DFT results

Within r²SCANh, NaV3O7 (P1) is found to have a mean atomic volume of 12.5 Å^3/atom.
The (11-21) surface of CaPd2Cu3 (P6/mmm) was studied in RPBE (remark: on (11−21), C next to Cu and Pd, O to Ca and Cu), where its RPBE energy barrier for CO2 dissociation from the molecularly adsorbed state equals 0.27 eV and its E_ads(dissociated CO2, adjacent fragments, RPBE) equals -0.29 eV.
N at infinite dilution in Al4 C4 Hf1 (P-3m1) was studied in DFT-LDA, where its solution energy of N on the C site equals -3.80 eV, its E_sol(N_C) at the solubility limit equals -0.64 eV and its volume change per N atom substituting for C equals -3.4 Å³.
LiNbO3-type ZnGeO3 (R3c) was studied in r2SCAN meta-GGA, where its mean atomic volume equals 9.5 Å^3/atom.
Within r2SCAN meta-GGA, the (001) surface of LiAg5Cd4 (P-1) is found to have an E_surf of 0.84 J m-2.
Co5 Ni4 (301) (I4/mmm) was studied in RPBE (remark: on (301), C next to Ni, O to Co), where its DFT-RPBE CO2 dissociation barrier starting from the gas-phase molecule equals 0.775 eV and its RPBE energy of the CO2 dissociation transition state relative to the gas-phase molecule and clean surface equals 0.77 eV.
Within r2SCAN meta-GGA, the (10-11) surface of LaSi2 (P6/mmm) is found to have a work function of 3.81 eV.
Within r2SCAN meta-GGA, Cu2 Ge2 Li5 (P-3m1) is found to have a density of 4.11 g/cm^3, an E_compound − E_competing phases of -5 meV/atom, a cohesive energy of 2.92 eV atom⁻¹ and a N(EF) of 0.13 per eV per atom.
Ge1 In4 S3 (I4/mmm) was studied in r2SCAN meta-GGA, where its ΔEf equals -0.44 eV atom⁻¹.
Al1 Lu3 Ni8 (P63/mmc) was studied in r2SCAN meta-GGA, where its magnetization M equals 0.00 μB per atom.
Within r2SCAN meta-GGA, As1 Cu8 (Cmcm) is found to have a magnetization M of 0.00 μB per atom.
Within the study of adsorption in HSE06+D4 (starting from r²SCAN's structures), C1 N1 Ti6 (2-1-12) (P-31c) (remark: on one of two sides that nearly tie) is found to have an E_ads(H) from HSE06+D4 of -1.63 eV.
Within r2SCAN meta-GGA, Hg4 Mg7 S16 Sn1 Zn4 (114) (I-4) is found to have an E_surf of 0.43 J m-2.
Ag4 Al4 Sc3 (114) (Immm) was studied in DFT-LDA, where its work function equals 4.20 eV.
ordered Hf0.25Ti0.75N (R-3m) was studied in r2SCAN meta-GGA, where its shear modulus equals 189 GPa and its elastic modulus (E) equals 464 GPa.
Within r2SCAN meta-GGA, Bi1 K1 O2 (C2/c) is found to have a shear modulus of 19 GPa and an elastic modulus (E) of 49 GPa.